Calculated properties

binary-encounter-Bethe (BEB) theory on G0W0 levels//ωB97X-D3(BJ) predicts that gaseous Au(PMe3) (name: (trimethylphosphine)gold) (remark: not checked against measurements) has a total electron-impact ionization cross section at 50 eV of 20.8 Å², a total electron-impact ionization cross section at 70 eV of 21.5 Å², a total electron-impact ionization cross section at 100 eV of 20.6 Å², a total electron-impact ionization cross section at 200 eV of 16.1 Å², a total electron-impact ionization cross section at 500 eV of 9.35 Å² and a total electron-impact ionization cross section at 1000 eV of 5.65 Å².